At the PET-OMat-S (machine-learned potential) level, a neutral Cl interstitial in WCl4 (space group C2/m) (40-atom cell, Cl-rich) (remark: doubtful: it includes the strain energy of another functional's geometry) shows a defect formation energy of 1.12 eV.

At the r²SCAN level, a neutral Ti-on-Sr antisite defect (Ti_Sr) in cubic perovskite STO (40-atom cell, chemical potentials of the pure elements) (remark: doubtful: the cell's symmetry or starting geometry may have kept it from a lower structure) shows a defect formation energy of 4.49 eV.

According to PET-OMat-S (machine-learned potential), the neutral N vacancy (Vac_N) (site 4 of 4) in Zr4VCN4 (space group P1) (30-atom cell, chemical potentials of the pure elements) has a defect formation energy of 3.24 eV.

At the vdW-DF2 level, a neutral Zn-on-Zr antisite in ZrAuZn4 (space group P6/mmm) (36-atom cell, from the pure elements) (remark: doubtful: it includes the strain energy of another functional's geometry) shows a defect formation energy of 1.46 eV.

At the SevenNet-l3i5 (machine-learned potential) level, a neutral Cs interstitial in cubic CsCdCl3 (space group Pm-3m) (40-atom cell, from the pure elements) shows a defect formation energy of -0.58 eV.

According to PET-OMat-S (machine-learned potential), a neutral Zn-on-Si antisite defect (Zn_Si) in Ag2ZnSiTe4 (space group I-42m) (32-atom cell, chemical potentials of the pure elements) has a defect formation energy of -0.49 eV.

According to r²SCAN+SOC, the neutral Te vacancy (V_Te) (5-fold site) in Hf2InTe4 (space group P2/m) (28-atom cell, chemical potentials of the pure elements) (remark: doubtful: it includes the strain energy of another functional's geometry) has a defect formation energy of 2.08 eV.

At the MACE-MPA-0 (machine-learned potential) level, neutral Cu in an interstitial position (Cu_i) in CdZn6S7 (space group C2) (28-atom cell, chemical potentials of the pure elements) shows a defect formation energy of 1.44 eV.

According to LDA, the neutral F self-interstitial (F_i) in Ag3VF8 (space group C222) (36-atom cell, chemical potentials of the pure elements) (remark: doubtful: it includes the strain energy of another functional's geometry) has a defect formation energy of -2.19 eV.

According to r²SCAN+rVV10, the neutral Mo self-interstitial (Mo_i) in WMo2VTe8 (space group P-6m2) (36-atom cell, chemical potentials of the pure elements) has a defect formation energy of 1.61 eV.

According to rVV10, the neutral Cu vacancy (V_Cu) in NiCuAl4 (space group P-3m1) (24-atom cell, chemical potentials of the pure elements) (remark: doubtful: it includes the strain energy of another functional's geometry) has a defect formation energy of 0.78 eV.

According to PET-OMat-S (machine-learned potential), the neutral Se vacancy (V_Se) (site 2 of 4) in TaNb2WSe8 (space group Imm2) (24-atom cell, chemical potentials of the pure elements) (remark: doubtful: it includes the strain energy of another functional's geometry) has a defect formation energy of 2.43 eV.

According to mBEEF, a neutral Hf vacancy in Hf3ZrC4 (space group Pm-3m) (32-atom cell, from the pure elements) (remark: doubtful: it includes the strain energy of another functional's geometry) has a defect formation energy of 9.27 eV.

According to HSE06, neutral O in an interstitial position (O_i) in SrAuP (space group I-4m2) (30-atom cell, chemical potentials of the pure elements) (remark: doubtful: it includes the strain energy of another functional's geometry) has a defect formation energy of -2.59 eV.

According to HSE06, the neutral N vacancy (V_N) (next to 3 Nb and 3 Y) in YNbN2 (space group Pnma) (32-atom cell, chemical potentials of the pure elements) (remark: doubtful: it includes the strain energy of another functional's geometry) has a defect formation energy of 3.01 eV.

According to r²SCAN+D3(BJ), a neutral S-on-Ga antisite defect (S_Ga) (site 1 of 2) in In2GaSe2S (space group P3m1) (36-atom cell, chemical potentials of the pure elements) has a defect formation energy of 2.45 eV.